Computed values

monoclinic zirconia in P21/c, N_O, O site with Zr coordination number 4 and average bond distance 2.21 Å, supercell moment 1 μB for charge 0, 0 μB for charge -1, metastable atomic arrangement for charge 0 / DD-r²SCAN (remark: one charge is never the lowest (negative U); such values missed their lab check) / E(q = 0, Req of q = -1) − E(q = 0, Req of q = 0) 1.13 eV / Huang–Rhys S of the final charge state 0 after a vertical transition at the geometry of charge state -1 28 / accepting-mode phonon energy ħΩ for charge state 0, along the 0/-1 configuration coordinate 35 meV / E(q = -1, Req of q = 0) − E(q = -1, Req of q = -1) 1.28 eV / Huang–Rhys S of the final charge state -1 after a vertical transition at the geometry of charge state 0 28 / accepting-mode phonon energy ħΩ for charge state -1, along the 0/-1 configuration coordinate 41 meV
the reaction Si3H8* → SiH3SiH2SiH2* + H* on Ni/Si-terminated NiSi(111) precovered with 1.9 (Cp) per nm², 1.54 nm² cell / rev-vdW-DF2 (remark: this method missed its lab check on clean surfaces' barriers; getting through the layer probably has a higher barrier) / activation energy from the adsorbed reactant 0.14 eV / activation barrier for the back reaction starting from separately adsorbed products 1.42 eV / transition-state energy relative to the gas-phase reactant -0.45 eV
amorphous In-Ga-O with In:Ga = 1:2, O atom (bonded to 3 Ga; 2.88 Å from the defect) at an O vacancy holding one H (charge -1; as H on metal; the missing O was bonded to 3 Ga; nearest metals Ga at 1.9 Å, Ga at 2.1 Å, Ga at 2.4 Å, Ga at 2.7 Å and Ga at 3.4 Å) / DFT-r2SCAN (remark: such values missed their lab check; a learned potential made the glass; it may ionize in a larger cell; metals trap two of the electrons, and in HSE06 such forms are almost never as stable as charge +1) / C_Q(¹⁷O) 5.58 MHz / η (EFG) 0.08
bare Ta(110) surface, surface Ta atom (bonded to 10 Ta, and to B of the adsorbate; level with the adsorbate-free surface's top heavy atom) beside the adsorbed product of the step BH3 → BH2* + H*, at a coverage of 0.81/nm² / r²SCAN on r²SCAN+rVV10 geometries (remark: the product may have lower forms) / Bader effective charge of tantalum in the ground state 0.13 e / QTAIM charge of Ta in the presence of the core hole, including the hole's charge -0.58 e
uncoated NiAl(110) substrate, ordered monolayer of the phosphonic acid C7H9O3P (R-PO(OH)2 → RPO3H* + ½ H2, R = benzyl), 4.33 × 10¹⁴ molecules/cm², 2 per cell / r²SCAN+rVV10 on rev-vdW-DF2 geometries (remark: not checked against measurements) / SAM formation energy per molecule vs the unfunctionalized surface and gas-phase precursor (negative if exothermic) -2.70 eV / substrate work function before coating 4.86 eV
amorphous Ga-Zn-O with Ga:Zn = 2:1, O atom (bonded to 2 Ga and 1 Zn; 2.62 Å from the defect) at interstitial H (charge -1; as a hydroxyl; nearest metals Ga at 2.4 Å, Zn at 2.7 Å, Ga at 2.8 Å, Ga at 3.0 Å and Ga at 3.0 Å) / HSE06 on r²SCAN geometries (remark: such values missed their lab check; a learned potential made the glass; metals trap two of the electrons) / C_Q(¹⁷O) 5.61 MHz
RuAl in Pm-3m, Bi on Al's site, rich limits set by the pure elements or spontaneous vacancies, ignoring other compounds / PBEsol on r²SCAN geometries (remark: not checked against measurements) / Bi impurity formation energy in the Ru-rich limit, referenced to bulk Bi 1.46 eV / Bi impurity formation energy in the Al-rich limit, referenced to bulk Bi 2.71 eV
amorphous 2:1:3 indium-gallium-zinc oxide, Zn atom (bonded to 4 O; 3.00 Å from the defect) (the lower in coupling of 2 such) at interstitial H (charge -1; as a hydroxyl; nearest metals In at 2.5 Å, In at 2.5 Å, Zn at 2.9 Å, In at 2.9 Å and Zn at 3.0 Å) / LAK on r²SCAN geometries (remark: such values missed their lab check; a learned potential made the glass; metals trap two of the electrons, and in HSE06 such forms are almost never as stable as charge +1; includes a lasting rearrangement of the glass) / ⁶⁷Zn quadrupolar coupling constant C_Q -15.8 MHz